According to TASK on r2SCAN+rVV10 geometries, a ferroelectric Pca2_1 Hf$_{0.5}$Zr$_{0.5}$O$_2$(001) film sandwiched between Ti-terminated TiN(111) electrodes under short-circuit conditions (8 cation planes thick, ordered alloy, rock-salt TiN strained to fit the film, abrupt single-domain model, polarization counted from cubic fluorite, with 1/2 O added and 1/2 H added for each outermost cation at its top interface, polarized toward the top interface) (remark: not checked against measurements; the reference film became distorted at an interface) has a change in electron barrier height at the top interface relative to the stoichiometric interface of 0.66 eV.
At the RPBE on r2SCAN+rVV10 geometries level, the Mo(110)/w-Al$_{0.67}$Sc$_{0.33}$N(0001)/Mo(110) capacitor in short circuit (8 cation planes thick, ordered alloy with zigzag chains of the rarer cation, bcc Mo strained to fit the film, abrupt single-domain model, with 1/3 N added for each outermost cation at its top interface, polarized toward the top interface) (remark: not checked against measurements) shows a change in electron barrier height at the top interface relative to the stoichiometric interface of 0.14 eV.
According to RPBE on r2SCAN+rVV10 geometries, the Rh(111)/Pca2_1-Hf$_{0.5}$Zr$_{0.5}$O$_2$(111)/Rh(111) junction in short circuit (6 cation planes thick, ordered alloy, fcc Rh strained to fit the film, abrupt single-domain model, polarization counted from cubic fluorite, with 1/2 O removed and 1/2 F added for each outermost cation at its top interface, polarized away from the top interface) (remark: not checked against measurements) has a change in electron barrier height at the top interface relative to the stoichiometric interface of -0.29 eV.
At the PBEsol on r2SCAN+rVV10 geometries level, the Pt(111)/w-Al$_{0.67}$Sc$_{0.33}$N(0001)/Pt(111) capacitor in short circuit (8 cation planes thick, ordered alloy with zigzag chains of the rarer cation, fcc Pt strained to fit the film, abrupt single-domain model, with 1 N removed and 1 O added for each outermost cation at its top interface, polarized toward the top interface) (remark: not checked against measurements; a band edge is near the Fermi level in r2SCAN+rVV10, so carriers may spill into the film) shows a change in electron barrier height at the top interface relative to the stoichiometric interface of -2.10 eV.